Calculated properties

When CaLi4P2 (space group R-3m) is calculated with DFT-LDA (remark: doubtful: it includes the strain energy of another functional's geometry), the formation energy is -0.9 eV/atom.

When Ni2Bi (space group Fd-3m) is calculated with DFT (PBEsol), the formation energy is 0.2 eV/atom.